Task: estimate the r2SCAN+rVV10//rev-vdW-DF2 result for H2_ads → 2 H_ads on Ru(10-15) (preadsorbed acac, 2.4 nm⁻²) (1.69 nm² cell, acac: acetylacetonate) (remark: not checked against measurements; it may split as it lands).
Answer: ΔE of reaction with adsorbates at infinite separation -0.51 eV

Task: estimate the RPBE//rev-vdW-DF2 result for the reaction SiH4* → SiH3* + H* on Si-terminated NbSi2(10-12) precovered with 7.8 CH3 per nm² (1.53 nm² cell) (remark: not checked against measurements; the surface itself rearranges; the layer rearranges into a higher form than its reference, and a lower one may exist; may include a further rebuilding of the surface).
Answer: ΔE of reaction with adsorbates at infinite separation -0.74 eV

Q: What does HSE06-D3(BJ)//r2SCAN+rVV10 give for the etch step (*N)3SiF + Cl(g) → (*N)2SiClF + *N• (Cl• breaking the Si-N back bond, from the Si side) on amorphous Si3N4 with 4.3 F and 4.3 NH per nm² (at a site with one Si that starts bonded to F at 1.58, N at 1.73, N at 1.77 and N at 1.80 Å, whose 1.80 Å bond breaks, 1.16 nm² cell) (remark: not checked against measurements; its edge-sharing tetrahedra may be unusually reactive; one patch of a glass that a learned potential made; one site of one small amorphous model; the surface is metastable, as it has a lower form; without the halogen atom's spin-orbit coupling)?
A: The E(product) − E(separated reactants) is -1.22 eV.

Q: What does RPBE//r2SCAN+rVV10 give for the etch step (*Si)2(*SiF)SiF + F2(g) → (*Si)(*SiF)SiF2 + *SiF (F2 breaking the Si-Si back bond; biaxially strained by -2%) on F-terminated Si(100)-(2×1) (one F per dimer atom) (cell area 1.14 nm²) (remark: not checked against measurements)?
A: The E(product) − E(separated reactants) is -6.00 eV.

Q: What does r2SCAN+rVV10 give for the reaction Hf-O + NH3 → Hf-NH2 + H-O of one molecule with one Hf-O bond in Hf2Si2O5N2 in non-crystalline form (minimum over the sampled bonds of this type) (remark: this method missed its lab check on reaction energies; a learned potential made the glass; the search is unsure in glasses with a metal; the attacked bond doesn't fully break)?
A: The product-state energy with the free molecule plus empty glass as the zero of energy (negative = more stable) is -1.62 eV.

Task: estimate the r2SCAN+rVV10//rev-vdW-DF2 result for the reaction N2H4* → NH2NH* + H* on Ir(100) (remark: not checked against measurements).
Answer: ΔE of reaction with adsorbates at infinite separation -0.48 eV

Q: What does HSE06-D3(BJ)//r2SCAN+rVV10 give for the ligand transfer Cl* + Hdmae → dmae* + HCl (dmae = 2-dimethylaminoethoxide), which hands dmae to a top Cu atom (originally bonded to 3 Cl) on CuCl(110) (1.60 nm² cell) (remark: not checked against measurements; the product has a lower form; the whole slab distorted, so it may not be the real surface)?
A: The reaction energy from the separated reactants to the separated products is 1.44 eV and the E_des of the gaseous product is 0.36 eV.

Q: What does optB88-vdW//rev-vdW-DF2 give for the reaction Ti(N(CH3)2)2Cl2* + Si* → Ti(N(CH3)2)2Cl* + SiCl* on Si/Ti-terminated Ti5Si3(0001) (remark: this method puts whole depositions too far uphill; the program warned about an electronic state)?
A: The ΔE of reaction with adsorbates at infinite separation is 0.17 eV.

Task: estimate the rev-vdW-DF2 result for the acetylacetonate dissociation acac* → CH3C(O)CHC(CH2)O* + H* on Al-terminated Ni2Al3(10-11) (acac: acetylacetonate) (remark: not checked against measurements).
Answer: ΔE of reaction with adsorbates at infinite separation -0.67 eV

Task: estimate the RPBE//rev-vdW-DF2 result for the reaction Al(N(CH3)2)(dmap)* → Al(dmap)* + N(CH3)2* on Al-terminated NiAl(100) (dmap: 1-dimethylamino-2-propoxide) (remark: this method puts whole depositions too far uphill).
Answer: ΔE of reaction with adsorbates at infinite separation -0.37 eV

Task: estimate the rev-vdW-DF2 result for the decomposition of NH3* to NH2* and H* on the Sc/Si-terminated (010) surface of ScSi indexed with c < a < b (remark: not checked against measurements).
Answer: ΔE of reaction with adsorbates at infinite separation -0.74 eV

Q: What does HSE06-D3(BJ)//r2SCAN+rVV10 give for the etch step *Hf + *OH + HCl(g) → *Hf-Cl + H2O(g) (HCl turning OH into H2O) on a-HfO2 with 6.7 OH/nm² (1.19 nm² supercell) (remark: not checked against measurements; one patch of a glass that a learned potential made)?
A: The reaction energy from the separated reactants to the separated products is 0.40 eV, the lowest reaction energy found among the sites, separated reactants to separated products is -0.80 eV and the energy of reaction from the isolated reactants to the adsorbed products, without desorption is -0.66 eV.

Task: estimate the r2SCAN+rVV10//rev-vdW-DF2 result for *AlH(CH3)Cl → *Al(CH3)Cl + *H on the Al/Ru-terminated RuAl(110) facet (remark: this method puts whole depositions too far uphill; the slab's lower magnetic state isn't used).
Answer: ΔE of reaction with adsorbates at infinite separation -0.02 eV

Q: What does optB88-vdW//rev-vdW-DF2 give for WOCl4(ads) → WCl4(ads) + O(ads) on tetragonal WSi2(112) (Si termination, Si precoverage 14.5 nm⁻²) (supercell area of 1.24 nm²) (remark: this method puts whole depositions too far uphill; the surface itself rearranges; the layer rearranges into a lower form than its reference; an adsorbed state may be short-lived; the search may have missed a lower arrangement of the layer)?
A: The ΔE of reaction with adsorbates at infinite separation is -1.37 eV.

Q: What does rev-vdW-DF2 give for the reaction Hf(NH)I4* → HfI4* + NH* on Hf/N-terminated HfN(100) (remark: this method puts whole depositions too far uphill)?
A: The ΔE of reaction with adsorbates at infinite separation is 0.81 eV.

Q: What does r2SCAN+rVV10//rev-vdW-DF2 give for the reaction CpH* → (Cp)* + H* on Mo/Si-terminated tetragonal MoSi2(110) (remark: not checked against measurements)?
A: The ΔE of reaction with adsorbates at infinite separation is 0.48 eV.

Q: What does RPBE//r2SCAN+rVV10 give for the reaction SH* → S* + H* (decomposition of an adsorbed fragment; the group's H moves to a surface Si atom that is two bonds from its site) at the two atoms of one dimer (Si-SH and Si-H) on otherwise clean Si0.5Ge0.5(001)-(2×1) coherently strained to Si (−2.0% strain) (2.36 nm² supercell) (remark: not checked against measurements; one random arrangement of the alloy; the reference surface relaxed to a lower form)?
A: The reaction energy, E(products) − E(reactants) is 0.18 eV and the reaction energy to the product, at the best site found is -0.28 eV.

Q: What does RPBE//rev-vdW-DF2 give for fluorine-assisted abstraction H2O* + F* → HF* + OH* on Rh(111) precovered with 11.9 F per nm² (supercell area of 1.01 nm²) (remark: not checked against measurements; an adsorbed state may be short-lived)?
A: The ΔE of reaction with adsorbates at infinite separation is -0.60 eV.

Task: estimate the optB88-vdW//rev-vdW-DF2 result for the surface reaction AlH(CH3)2Cl* → Al(CH3)2Cl* + H* over θ-CuAl2(101) (Al/Cu termination) (remark: this method puts whole depositions too far uphill; a bond is so stretched that an adsorbate may be little more than its pieces).
Answer: ΔE of reaction with adsorbates at infinite separation -0.20 eV

Task: estimate the r2SCAN+rVV10 result for the reaction PH2* → PH* + H* (decomposition of an adsorbed fragment; the group's H moves to a surface Ge atom that is two bonds from its site, and its P atom bonds to a surface Ge atom that is two bonds from its site) at the two atoms of one dimer (Ge-PH2 and Ge-H) on otherwise clean Ge(001)-2×1 with in-plane strain ε∥ = −3.0% (2.41 nm² supercell) (remark: not checked against measurements).
Answer: reaction energy, E(products) − E(reactants) 0.40 eV and reaction energy to the product, at the best site found -0.09 eV

Task: estimate the r2SCAN+rVV10//rev-vdW-DF2 result for the reaction SiH4* + F* → SiH3* + HF* on Si-terminated IrSi(011) (axes b < a < c) precovered with 5.1 F per nm² (supercell area of 1.57 nm²) (remark: not checked against measurements; an adsorbed state may be short-lived; it may split as it lands; the surface itself rearranges; the layer rearranges into a higher form than its reference, and a lower one may exist).
Answer: ΔE of reaction with adsorbates at infinite separation -1.54 eV

Q: What does rev-vdW-DF2 on r2SCAN+rVV10 geometries give for the reaction In-O + HBr → In-Br + H-O of one molecule with one In-O bond in InGaZnO4 in non-crystalline form (attack at In in 6-fold O coordination, breaking a typical 2.08 Å bond to O, which has 2 Ga and 2 In nearest neighbors and bond angles of 104°, 122° and 131° with that bond) (remark: the same calculation in r2SCAN+rVV10 missed its lab check on reaction energies; a learned potential made the glass; other bonds change too; the search is unsure in glasses with a metal; the molecule falls apart with no barrier; the attacked bond doesn't fully break)?
A: The product-state energy with the free molecule plus empty glass as the zero of energy (negative = more stable) is 1.68 eV.

Task: estimate the r2SCAN+rVV10//rev-vdW-DF2 result for dissociation of adsorbed cyclo[C(CH3)(SiH)CHCHCHCH] into adsorbed MeCp and adsorbed SiH on Si-terminated HfSi(210), with axes b < c < a (remark: not checked against measurements).
Answer: ΔE of reaction with adsorbates at infinite separation -0.51 eV

Q: What does RPBE//r2SCAN+rVV10 give for the etch step (*NH)2(*O)Si(OH) + HF(g) + NH3(g) → (*NH)2SiF(OH) + *OH + NH3(g) (HF breaking the Si-O back bond, with NH3 as the proton's relay) on NH2/OH/NH-terminated a-Si2N2O (1.7, 3.4 and 3.4 groups/nm², respectively) (cleavage of the 1.66 Å bond of the Si initially coordinated by O at 1.62 and 1.66 Å and N at 1.70 and 1.73 Å, cell area 1.18 nm²) (remark: not checked against measurements; its edge-sharing tetrahedra may be unusually reactive; one patch of a glass that a learned potential made; one site of one small amorphous model; the surface is metastable, as it has a lower form)?
A: The reaction energy from separated reactants to separated products is -0.58 eV, the ΔE_rxn from isolated reactants to adsorbed products (before desorption) is -0.68 eV and the desorption energy of the gas-phase product is 0.09 eV.

Task: estimate the rev-vdW-DF2 on r2SCAN+rVV10 geometries result for the reaction Si-CH3 + H2S → Si-SH + CH4 of one molecule with one Si-CH3 bond in amorphous SiC:H with a hydrogen content of 42 at.% (simulation cell Si40C44H60) (a 1.89-Å bond chosen so that the product is low in energy, with 4 C on the attacked Si and 3 H plus 1 Si on the leaving C at 104°, 109° and 122° to the bond) (remark: the same calculation in r2SCAN+rVV10 missed its lab check on reaction energies; the glass is a bond-switching model).
Answer: energy change on reaction (starting from the free gas and the empty glass, by-product lost to the gas phase, negative if energetically favoured) -0.94 eV

Q: What does r2SCAN+rVV10//rev-vdW-DF2 give for the reaction cyclo[CCCHCHCH]* → CHCHCHCC* on Al/Cu-terminated η2-CuAl(001) (axes b < c < a) (remark: not checked against measurements; the surface itself rearranges)?
A: The ΔE of reaction with adsorbates at infinite separation is 1.42 eV.

Q: What does RPBE//rev-vdW-DF2 give for the fragmentation of surface-bound MoP(PF3)2 into surface-bound MoP(PF3) and PF3 on the (001) face of beta-Mo2N terminated by molybdenum and nitrogen (remark: this method puts whole depositions too far uphill)?
A: The ΔE of reaction with adsorbates at infinite separation is 0.29 eV.

Q: What does RPBE//rev-vdW-DF2 give for the reaction SiHCl3* → SiHCl2* + Cl* on Ni-terminated δ-Ni2Si(100) (axes b < a < c) precovered with 2.9 PF3 per nm² (1.05 nm² cell) (remark: not checked against measurements; the layer rearranges into a higher form than its reference, and a lower one may exist; an adsorbed state may be short-lived; it may split as it lands)?
A: The ΔE of reaction with adsorbates at infinite separation is -0.60 eV.

Task: estimate the r2SCAN+rVV10//rev-vdW-DF2 result for the elementary step *N2H4 → 2 *NH2 on Mo(110) in the presence of 3.6 preadsorbed PF3 species per nm² (supercell area of 1.12 nm²) (remark: not checked against measurements).
Answer: ΔE of reaction with adsorbates at infinite separation -2.26 eV

Q: What does optB88-vdW//rev-vdW-DF2 give for dissociation of adsorbed Al(CH3CH(CH2)CH3)F into adsorbed Al(CH3CH(CH2)CH3) and an adsorbed F atom on Al-terminated D023-ZrAl3(110) (remark: this method puts whole depositions too far uphill)?
A: The ΔE of reaction with adsorbates at infinite separation is 0.26 eV.

Q: What does r2SCAN+rVV10//rev-vdW-DF2 give for CH3N(CH3)CH2CH(O)N(CH3)CH3(ads) → CH3N(CH3)CH(O)CHN(CH3)CH3(ads) + H(ads) on the Co(0001) surface (remark: not checked against measurements)?
A: The ΔE of reaction with adsorbates at infinite separation is 0.32 eV.

Q: What does r2SCAN+rVV10 give for the reaction Mg-O + NH3 → Mg-NH2 + H-O of one molecule with one Mg-O bond in CaMgSi2O6 in non-crystalline form (mean from a sample of 3 typical bonds) (remark: this method missed its lab check on reaction energies; a learned potential made the glass; the search is unsure in glasses with a metal; many such bonds gave no path; at some sites the attacked bond doesn't fully break; at some sites the product is barely a minimum)?
A: The product-state energy with the free molecule plus empty glass as the zero of energy (negative = more stable) is 1.57 eV.